Simulation summary

Crystal; Functional; Remark; Defect formation energy at the boundary minus that of the same defect in bulk MoSi2 [eV]
diffusion of the pair of substitutional Mn and a vacancy on Si sites along the (114)[1-10] symmetric tilt grain boundary in C11b MoSi2; PBEsol; not checked against measurements; -4.29